Computed values

| crystal | case | theory | remark | result |
|---|---|---|---|---|
| polar orthorhombic (Pca21) HfO$_2$ with Mg on 6.25% of the cation sites and compensating vacancies on 3.12% of the O sites | single-domain (001) epitaxial film at -2% in-plane biaxial strain, single Hf$_{30}$Mg$_2$O$_{62}$ SQS, 1 ∥ long axis, 3 ∥ polarization defined relative to the fluorite phase | DFT-LDA | not checked against measurements | effective d$_{33}$ of a film clamped by its substrate, along the film normal -0.05 pm/V |
| polar orthorhombic (Pca21) HfO$_2$ with Ba on 3.12% of the cation sites and Mo on 3.12% of the cation sites | 0 GPa, Hf$_{30}$BaMoO$_{64}$ quasirandom supercell, single configuration, single domain, 1-axis on the long axis, 3-axis on the polarization vector as defined from cubic fluorite | DFT (PBEsol) | not checked against measurements; functionals disagree widely | effective d33,f of a film clamped by its substrate, along c -4.60 pm/V |
| polar orthorhombic (Pca21) ZrO2 with Sc on 12.5% of the cation sites and compensating vacancies on 3.12% of the O sites | (001) film at +2% biaxial strain, one quasi-random Zr28Sc4O62 cell, single domain, axis 1 the long one and 3 along the polarization as counted from fluorite | r2SCAN+rVV10 | not checked against measurements; the polar phase is strongly distorted | effective d$_{33}$ of a film clamped by its substrate, along the film normal -4.35 pm/V |
| polar orthorhombic (Pca21) Hf0.5Zr0.5O2 with Ba on 6.25% of the cation sites and compensating vacancies on 3.12% of the O sites | (111) film at 0% biaxial strain, one quasi-random Hf15Zr15Ba2O62 cell, single domain, axis 1 the long one and 3 along the polarization as counted from fluorite | DFT (PBEsol) | not checked against measurements | effective d$_{33}$ of a film clamped by its substrate, along the film normal -4.71 pm/V |
| polar orthorhombic (Pca21) Hf$_{0.5}$Zr$_{0.5}$O$_2$ with Al on 6.25% of the cation sites and Ta on 6.25% of the cation sites | single-domain (001) epitaxial film at 0% in-plane biaxial strain, single Hf$_{14}$Zr$_{14}$Al$_2$Ta$_2$O$_{64}$ SQS, 1 ∥ long axis, 3 ∥ polarization defined relative to the fluorite phase | r2SCAN+rVV10 | not checked against measurements | effective d$_{33}$ of a film clamped by its substrate, along the film normal -4.22 pm/V |
| polar orthorhombic (Pca21) HfO2 with Sr on 6.25% of the cation sites and Mo on 6.25% of the cation sites | stress-free, one quasi-random Hf28Sr2Mo2O64 cell, single domain, axis 1 the long one and 3 along the polarization as counted from fluorite | HSE06 hybrid DFT | not checked against measurements | effective d33,f of a film clamped by its substrate, along c -6.61 pm/V |
| polar orthorhombic (Pca21) HfO$_2$ with Al on 12.5% of the cation sites and Mo on 6.25% of the cation sites | 0 GPa, Hf$_{26}$Al$_4$Mo$_2$O$_{64}$ quasirandom supercell, single configuration, single domain, 1-axis on the long axis, 3-axis on the polarization vector as defined from cubic fluorite | DFT (PBEsol) | not checked against measurements | effective d33,f of a film clamped by its substrate, along c -5.58 pm/V |
| wurtzite ZnO with Na on 16.7% of the cation sites and Y on 16.7% of the cation sites | stress-free, one quasi-random Zn32Na8Y8O48 cell, single domain | DFT-LDA | the same calculation in r2SCAN+rVV10 missed its lab check; functionals disagree widely | effective d33,f of a film clamped by its substrate, along c 11.49 pm/V |